{"compound": "Al₄CdP₄Se(112̄0) surface", "space_group": "R3m", "method": "r2SCAN+rVV10", "specific surface energy [J/m^2]": 0.94}
{"compound": "Ca6Pt5", "space_group": "C2/m", "method": "r2SCAN", "magnetic moment [Bohr magnetons per atom]": 0.00}
{"compound": "intermetallic SrPd₂Ga₅", "space_group": "Immm", "method": "r2SCAN", "bulk modulus B_0 [GPa]": 79}
{"compound": "titanium nickel antimonide (TiNiSb)", "space_group": "F4̄3m", "system": "(110) slab", "method": "r2SCAN", "workfunction [eV]": 4.33}
{"compound": "LaSeS₅", "space_group": "P1", "method": "HSE06", "calculated band gap E_g [eV]": 1.92}
{"compound": "InAgSiSe₄(100) surface", "space_group": "I4̄", "method": "r2SCAN+rVV10", "specific surface energy [J/m^2]": 0.68}
{"compound": "Ti₃₂C₂₄ON₈", "space_group": "Cm", "system": "NM calculation", "method": "r2SCAN", "enthalpy of formation [eV per atom]": -1.24}
{"compound": "Ga₂Ag₂Se₃S", "space_group": "C2", "method": "HSE06", "atomic volume [Å^3/atom]": 24.2}
{"compound": "CuGa₃N₂₀O₅₆", "space_group": "C2", "method": "HSE06", "calculated band gap E_g [eV]": 2.11}
{"compound": "Rh2NbIn", "space_group": "Fm-3m", "system": "(111) surface", "method": "r2SCAN+rVV10", "specific surface energy [J/m^2]": 1.95}
{"compound": "cryolite-type Na3YF6", "space_group": "P21/c", "method": "r2SCAN+rVV10", "rigidity modulus [GPa]": 21, "Young's modulus E [GPa]": 55}
{"compound": "kesterite CZTSe", "space_group": "I4̄", "method": "r2SCAN+rVV10", "calculated density [g/cm³]": 5.72, "energy above the convex hull of competing phases [meV/atom]": 8, "cohesive energy [eV per atom]": 3.49, "measured": "density = 5.67 g/cm³"}
{"compound": "intermetallic TbCu₁₆Au₄In₃", "space_group": "P4̄3m", "method": "r2SCAN", "atomic volume [Å^3/atom]": 14.2}
{"compound": "Hf₃C₂O(001) surface", "space_group": "C2/m", "method": "r2SCAN+rVV10", "specific surface energy [J/m^2]": 2.33}
{"compound": "barium lead sulfide (Ba₃Pb₂S₇)", "space_group": "P2₁/c", "method": "HSE06", "calculated minimum direct band gap [eV]": 2.17, "bandgap calculated with spin–orbit coupling (SOC) [eV]": 2.15}
{"compound": "intermetallic La₄Bi₃(211) surface", "space_group": "I4̄3d", "method": "r2SCAN", "remark": "on the first side of (211), nearest to La", "dissociation barrier of adsorbed H₂ (r2SCAN) [eV]": 0.07, "r2SCAN final-state (FS) energy of H₂ split into neighbouring adsorbates [eV]": -1.54, "H₂ dissociation TS energy (r2SCAN) [eV]": -0.14}
{"compound": "PuSb3", "space_group": "C2/m", "method": "r2SCAN", "mean E_vac for a set of vacancies [eV]": 0.34}
{"compound": "Bi₂OS₂", "space_group": "P4/nmm", "system": "Mgᵢ", "method": "r2SCAN+rVV10, against HSE06's band edges", "ionisation energy of the defect's deepest level with respect to the closer band edge [eV]": 0.02}
{"compound": "pyrochlore La2Hf2O7", "space_group": "Fd-3m", "method": "the study of doping limits (r2SCAN, against HSE06's band edges)", "E_CBM − E_pin for n-type doping [eV]": 0.812, "VBM-referenced Fermi energy at the hole-doping limit [eV]": 1.17}
{"compound": "intermetallic GdMgIn", "space_group": "P6̄2m", "method": "r2SCAN+rVV10", "enthalpy of formation [eV per atom]": -0.49}
{"compound": "intermetallic Pt₂Cu(0001) surface", "space_group": "P3̄m1", "method": "r2SCAN", "specific surface energy [J/m^2]": 1.13}
{"compound": "SrAlSiN3", "space_group": "P21", "system": "(100) surface", "method": "HSE06, as a correction to r2SCAN", "IP (HSE06) [eV]": 3.98, "electron affinity χ calculated with HSE06 [eV]": -0.66}
{"compound": "Pb₄Sb₂Te₂S₅", "space_group": "R3̄m", "method": "r2SCAN+rVV10", "rigidity modulus [GPa]": 24, "Young's modulus E [GPa]": 61}
{"compound": "Sc5Te2", "space_group": "C2/c", "method": "r2SCAN", "atomic volume [Å^3/atom]": 25.1}